Simulation summary

- ZrCl4 on the (0001) face of low-quartz SiO2 bearing 9.7 geminal silanol groups per nm², coverage 0.70 per nm², intact: CCSD(T)-corrected RPA+rSE//r2SCAN+rVV10 (remark: not checked against measurements) energy of adsorption, negative when adsorption is favorable -1.12 eV